According to PBEsol, MgCdAsCl in P3m1 has a volume of 28 Å³ per atom.

According to SevenNet-l3i5 (machine-learned potential), HfMo2Nb2N5 in I4mm has a lowest optical phonon at the zone centre (negative if imaginary) of -184.7 cm⁻¹.